* Y8PSe4S3 (R-3m), point defect Vac_S[0], relative to the pure elements, supercell of 32 atoms: DFT (PBEsol) formation energy 4.55 eV
* CsRbTe3 (Cc), point defect Cs_Rb[0], relative to the pure elements, supercell of 30 atoms: HSE06 hybrid DFT (remark: doubtful: it includes the strain energy of another functional's geometry) formation energy -0.01 eV